{"formula": "a free-standing (111) film of 8 cation layers cut from polar orthorhombic (Pca21) HfO2", "case": "polar axis c, with 4 H2O taken up on each face per 45 Å² cell", "xc": "PBEsol on r2SCAN+rVV10 geometries", "remark": "not checked against measurements; includes the effect of the field from its faces' net charge", "slab energy in excess of the bulk crystal and free H₂O at 0 K, divided by the total area of both surfaces [J/m^2]": -0.149, "excess energy over the bulk monoclinic (P21/c) polymorph and free H₂O molecules at 0 K [meV per cation]": 33.8}